Crystal; Space group; Case; Method; Result
Sc3Ge; No. 62; -; DFT (r2SCAN); "density 3.87 g/cm³; energy above competing phases 56 meV/atom; cohesive energy 4.55 eV/atom; states at Fermi level 0.55 per eV per atom"
Mn2Fe4O9; No. 15; -; r2SCAN+U; "largest atomic moment 3.87 μB; magnetisation 0.00 T; lead of parallel spins over the best other order -185 meV per magnetic atom"
La4Cr4O11; No. 6; -; r2SCAN+U; formation energy -3.07 eV per atom
ScRe2Os2B3C2; No. 194; (20-21) surface plane; DFT (r2SCAN); surface energy 2.94 J/m²
W3Mo4Co; Im-3m; -; DFT (r2SCAN); "shear modulus 132 GPa; Young's modulus 342 GPa"
Co2Rh; I4/mmm; -; DFT (r2SCAN); volume 12.2 Å³ per atom
SrLaAl; P21/m; -; DFT (r2SCAN); formation energy -0.29 eV per atom
Y4MnN5; No. 2; -; DFT (r2SCAN); volume 13.8 Å³ per atom